Ga2Se2Te (R-3m) by DFT (LDA) => density of electronic states g(E) within roughly 0.2 eV on either side of the Fermi level 0.296 states/eV per atom
WTi2VC4 (Pmm2), on the lattice of WMo2VC4 by LAK => density of electronic states g(E) within roughly 0.2 eV on either side of the Fermi level 0.772 states/eV per atom
TiCoAl (I4mm), -1.5% uniaxial strain along [001] by DFT-HSE06 => density of electronic states g(E) within roughly 0.2 eV on either side of the Fermi level 0.566 states/eV per atom, mean Fermi speed 3.032 10⁵ m/s, E_strain 1.573 meV/atom, σ_uniaxial (tensile > 0) -2.349 GPa
CaLa2Ga3 (P4/mmm) by r²SCAN+SOC => density of electronic states g(E) within roughly 0.2 eV on either side of the Fermi level 0.679 states/eV per atom
HfTaW (Imma) by DFT (LDA) => density of electronic states g(E) within roughly 0.2 eV on either side of the Fermi level 1.033 states/eV per atom
Ta4SiC2Sb (P-6m2) by DFT (LDA) => density of electronic states g(E) within roughly 0.2 eV on either side of the Fermi level 0.485 states/eV per atom
Ti2Ru3Al (P4/mmm), +3.6% biaxial strain in the (001) plane by DFT-r2SCAN => density of electronic states g(E) within roughly 0.2 eV on either side of the Fermi level 0.458 states/eV per atom, E_strain 48.96 meV/atom, average in-plane stress (σ_xx + σ_yy)/2 (tensile > 0) 14.83 GPa
CaCu2 (Imma), on the lattice of CaAu2 by DFT-r2SCAN => density of electronic states g(E) within roughly 0.2 eV on either side of the Fermi level 0.398 states/eV per atom